First-principles data

a free-standing (100) film of 6 cation layers cut from antipolar orthorhombic (Pbca) ZrO2, indexed on a 10.1 × 5.3 × 5.1 Å cell, with 1 HCl taken up on each face per 27 Å² cell / r2SCAN on r2SCAN+rVV10 geometries (remark: not checked against measurements; the bare film is only metastable) / average adsorption energy E_ads per HCl molecule, referenced to the clean slab (negative if favourable): -1.980 eV
a free-standing (011) film of 8 cation layers cut from polar orthorhombic (Pca21) HfO2, polar axis c, with 1 × (O replaced by NH) on each face per 37 Å² cell / HSE06 on r2SCAN+rVV10 geometries (remark: not checked against measurements; includes the effect of the field from its faces' net charge; the bare film is only metastable; it may have no barrier to the lower form; only metastable) / total-energy change per substitution of NH for O on the bare film, with uptake of NH3 and release of H2O (negative when energetically favoured): 0.974 eV